Computed values

According to PBEsol on r2SCAN geometries, amorphous Ru$_{80}$P$_{20}$ with one Ru atom replaced by In (avg. over sites) (remark: not checked against measurements; a learned potential made the glass; sites were chosen for an easy hop of the host's atom) has a binding energy with an adjacent ruthenium vacancy, positive when binding is favorable of 0.55 eV. At the PBE0-D3(BJ) on r2SCAN+rVV10 geometries level, the reaction Si-C + HCl → Si-Cl + H-C of one molecule with one Si-C bond in amorphous SiC:H dielectric whose H atomic fraction is 42% (represented by Si$_{40}$C$_{44}$H$_{60}$) (single Si–C bond (1.88 Å) chosen for a low TS energy, attacked Si with 3 C and 1 Si neighbours, leaving C with 2 H and 2 Si neighbours at angles of 111°, 111° and 112° to the bond) (remark: barely checked against measurements; the glass is a bond-switching model; probably about 0.2 eV too low, to judge by coupled cluster on molecules) shows a barrier height ΔE‡ relative to the infinitely separated molecule and glass of 0.75 eV and a ΔE‡ relative to the molecule's lowest minimum beside the bond of 1.10 eV.